Simulation summary

With r²SCAN, we obtain for cleavage through a sheet of Bi on Ir sites in the (111) plane of Ir [Fm-3m] (3.91 Bi per nm² or 1 per 4 primitive cells of the plane, neutral cell, cut between atomic planes 2.22 Å apart) a decohesion stress at 0.25 Å opening without atomic relaxation of 26.5 GPa, a decohesion stress at 0.45 Å opening without atomic relaxation of 30.1 GPa, a decohesion stress at 0.65 Å opening without atomic relaxation of 27.5 GPa, a decohesion stress at 0.9 Å opening without atomic relaxation of 21.7 GPa, a decohesion stress at 1.4 Å opening without atomic relaxation of 11.4 GPa and a decohesion stress at 2.2 Å opening without atomic relaxation of 3.41 GPa.
Calculations on (111) cleavage through a layer of substitutional Mn on Cu sites in Cu [Fm-3m] (9.04 Mn atoms/nm² (1 per 2 primitive surface cells), charge-neutral supercell, cleaved between atomic layers 2.06 Å apart) with r²SCAN yield a decohesion stress at 0.25 Å opening without atomic relaxation of 18.4 GPa, a decohesion stress at 0.45 Å opening without atomic relaxation of 22.0 GPa, a decohesion stress at 0.49 Å opening without atomic relaxation of 22.2 GPa, a decohesion stress at 0.65 Å opening without atomic relaxation of 21.2 GPa, a decohesion stress at 0.9 Å opening without atomic relaxation of 17.9 GPa and a decohesion stress at 1.4 Å opening without atomic relaxation of 10.7 GPa.
With r²SCAN, we obtain for cleavage along the (10-10) plane of Ti2AlN [P63/mmc] (MAX-phase structure, a corrugated cut whose sides interlock by 0.86 Å, with Al outermost on both sides) (remark: this cut was chosen for its relaxed work, and a flat one may break fewer bonds) a decohesion stress at 1.05 Å opening without atomic relaxation of 19.2 GPa, a decohesion stress at 1.4 Å opening without atomic relaxation of 11.2 GPa, a decohesion stress at 1.9 Å opening without atomic relaxation of 5.57 GPa, a decohesion stress at 2.6 Å opening without atomic relaxation of 2.90 GPa and a decohesion stress at 3.6 Å opening without atomic relaxation of 1.26 GPa.
Calculations on cleavage along the (111) plane of ZnSe [F-43m] (split across an interplanar gap of 2.45 Å, exposing zinc on one face and selenium on the opposite face) with r²SCAN yield a decohesion stress at 1.4 Å opening without atomic relaxation of 9.55 GPa, a decohesion stress at 1.9 Å opening without atomic relaxation of 5.93 GPa, a decohesion stress at 2.6 Å opening without atomic relaxation of 2.81 GPa and a decohesion stress at 3.6 Å opening without atomic relaxation of 0.94 GPa.
With r²SCAN, we obtain for (0001) cleavage through a layer of substitutional Te on Ru sites in Ru [P63/mmc] (3.95 Te atoms/nm² (1 per 4 primitive surface cells), charge-neutral supercell, cleaved between atomic layers 2.13 Å apart) a decohesion stress at 0.25 Å opening without atomic relaxation of 25.1 GPa, a decohesion stress at 0.45 Å opening without atomic relaxation of 29.6 GPa, a decohesion stress at 0.5 Å opening without atomic relaxation of 29.7 GPa, a decohesion stress at 0.65 Å opening without atomic relaxation of 28.7 GPa, a decohesion stress at 0.9 Å opening without atomic relaxation of 24.6 GPa and a decohesion stress at 1.4 Å opening without atomic relaxation of 15.1 GPa.
Calculations on cleavage along the (110) plane of BeTe [F-43m] (cleavage across an interplanar gap of 2.00 Å, exposing Be and Te atoms on each side) with r²SCAN yield a decohesion stress at 1.4 Å opening without atomic relaxation of 5.92 GPa, a decohesion stress at 1.9 Å opening without atomic relaxation of 2.91 GPa, a decohesion stress at 2.6 Å opening without atomic relaxation of 1.10 GPa and a decohesion stress at 3.6 Å opening without atomic relaxation of 0.28 GPa.
Calculations on (001) cleavage through a layer of substitutional Ir on Mo sites in MoSi2 [I4/mmm] (C11b-type structure, Ir coverage 2.44 nm⁻² (1 per 4 in-plane primitive cells), neutral supercell, cut across a 1.33 Å interplanar gap, both faces Si-terminated) with r²SCAN yield a decohesion stress at 2.2 Å opening without atomic relaxation of 4.42 GPa.
Calculations on cleavage through a sheet of interstitial H in the (111) plane of CoSi2 [Fm-3m] (fluorite-type structure, 2.05 H per nm² or 1 per 4 primitive cells of the plane, neutral cell, cut between atomic planes 1.53 Å apart, with Si outermost on both sides) with r²SCAN (remark: the guest affects this cut only indirectly) yield a decohesion stress at 0.25 Å opening without atomic relaxation of 27.1 GPa, a decohesion stress at 0.45 Å opening without atomic relaxation of 30.5 GPa, a decohesion stress at 0.65 Å opening without atomic relaxation of 27.7 GPa, a decohesion stress at 0.9 Å opening without atomic relaxation of 21.8 GPa, a decohesion stress at 1.4 Å opening without atomic relaxation of 8.72 GPa and a decohesion stress at 2.2 Å opening without atomic relaxation of 1.96 GPa.
With r²SCAN, we obtain for cleavage through a sheet of Si on Ge sites in the (100) plane of Ge [Fd-3m] (1.55 Si per nm² or 1 per 4 primitive cells of the plane, neutral cell, cut between atomic planes 1.42 Å apart) a decohesion stress at 2.2 Å opening without atomic relaxation of 4.76 GPa.
Calculations on cleavage along the (111) plane of Pb [Fm-3m] (split where the atomic layer spacing is 2.88 Å) with r²SCAN yield a decohesion stress at 0.15 Å opening without atomic relaxation of 2.10 GPa, a decohesion stress at 0.3 Å opening without atomic relaxation of 3.05 GPa, a decohesion stress at 0.45 Å opening without atomic relaxation of 3.66 GPa, a decohesion stress at 0.6 Å opening without atomic relaxation of 3.91 GPa, a decohesion stress at 0.65 Å opening without atomic relaxation of 3.95 GPa and a decohesion stress at 0.8 Å opening without atomic relaxation of 3.81 GPa.
Calculations on (10-10) cleavage through a layer of interstitial Ni in AlN [P63mc] (WZ phase, Ni coverage of the plane 1.62 nm⁻² = 1 per 4 primitive surface cells, cell charge q = 0, interlayer distance at the cut 1.79 Å, both surfaces Al–N terminated) with r²SCAN yield a decohesion stress at 0.25 Å opening without atomic relaxation of 32.7 GPa, a decohesion stress at 0.45 Å opening without atomic relaxation of 38.3 GPa, a decohesion stress at 0.65 Å opening without atomic relaxation of 36.9 GPa, a decohesion stress at 0.9 Å opening without atomic relaxation of 31.4 GPa, a decohesion stress at 1.4 Å opening without atomic relaxation of 18.7 GPa and a decohesion stress at 2.2 Å opening without atomic relaxation of 6.63 GPa.
With r²SCAN, we obtain for cleavage on the (0001) plane of ZnO [P63mc] (wurtzite structure, cut between atomic planes 1.98 Å apart, with Zn outermost on one side and O on the other) a decohesion stress at 0.15 Å opening without atomic relaxation of 18.5 GPa, a decohesion stress at 0.3 Å opening without atomic relaxation of 26.6 GPa, a decohesion stress at 0.45 Å opening without atomic relaxation of 29.3 GPa, a decohesion stress at 0.6 Å opening without atomic relaxation of 28.5 GPa, a decohesion stress at 0.8 Å opening without atomic relaxation of 25.5 GPa and a decohesion stress at 1.05 Å opening without atomic relaxation of 20.0 GPa.
Calculations on cleavage along the (110) plane of SrTiO3 [Pm-3m] (cubic perovskite, a cut that splits one atomic plane's atoms between the two sides, O outermost on both sides) with r²SCAN (remark: in r2SCAN the structure is unstable, or nearly so, even before it's strained; this cut was chosen for its relaxed work, and a flat one may break fewer bonds) yield a decohesion stress at 1.05 Å opening without atomic relaxation of 24.6 GPa, a decohesion stress at 1.4 Å opening without atomic relaxation of 17.3 GPa, a decohesion stress at 1.9 Å opening without atomic relaxation of 9.20 GPa, a decohesion stress at 2.6 Å opening without atomic relaxation of 3.55 GPa and a decohesion stress at 3.6 Å opening without atomic relaxation of 0.98 GPa.